Computed values

At the ωB97X-D3(BJ) level, the gas-phase protolysis Pt(MeCp)(CH3)3 + HI → Pt(MeCp)(CH3)2I + CH4 shows an interatomic distance R(Pt-I) of the newly created bond in the first product of 2.59 Å, a Mayer's bond order for the new platinum-iodine bond in the first-listed product of 0.82, a Hirshfeld stockholder charge on the first product's platinum atom of 0.45 e, a r(H–C) for the bond formed in the second product of 1.10 Å and a Mayer bond index for the H-C bond formed in the second product of 1.00.

According to ωB97X-D3(BJ), gaseous PtI2⁻ (doublet, anion of: platinum diiodide) has a r(Pt-I) (center to ligand) of 2.535 Å and an I-Pt-I bond angle of 179 °.

At the PBE0-D3(BJ) level, gaseous PtI2 (remark: spin-orbit coupling is treated only roughly) shows a distance from the central Pt to the ligand I atom of 2.443 Å, a central Pt atomic charge from intrinsic atomic orbitals of 0.26 e and a q_Bader(Pt), central atom of 0.11 e.